DFT results

Q: What does OFR2 give for Ruddlesden-Popper Ba2ZrO4 (+3% [001] uniaxial strain)?
A: The onset of strong absorption (10 per μm) is 4.198 eV, the reflectance at 589 nm is 14.43 %, the refractive index at 589 nm is 2.225, the extinction coefficient at 589 nm is 0.000, the refractive index at 193 nm is 2.174 and the extinction coefficient at 193 nm is 1.090.

Q: What does DFT-r2SCAN give for cubic perovskite strontium titanium oxide (applied [001]–[110] shear of +4.5%) (remark: doubtful: two programs disagree under PBEsol)?
A: The reflectance at 589 nm is 19.08 % and the extinction coefficient at 193 nm is 0.807.

Q: What does AM05 give for Cd4Zn2S3Te3 (Cm) (remark: doubtful: the gap is so narrow that the bands may be crossed or inverted)?
A: The calculated smallest direct gap is 0.129 eV.

Q: What does rev-vdW-DF2 give for Hf2SnS5Se (P3m1)?
A: The calculated smallest direct gap is 1.355 eV.